DFT results

## Ge, Cu substitutional (CuGe), at the measured lattice, charge 0, spin 1/2, about Cs symmetry, nucleus: Ge with 4 Ge at 2.45 to 2.46 Å, 6.17 Å from the atom with the most spin, mean of 2 alike
HSE06 results
remark: probably depends on the cell's size; sensitive to the k-mesh; rough, as it's sensitive to the k-mesh; the isotropic part lacks core polarization
principal ⁷³Ge hyperfine value (smallest in size): -1.13 MHz
principal ⁷³Ge hyperfine value (middle in size): -1.33 MHz
principal ⁷³Ge hyperfine value (largest in size): -7.46 MHz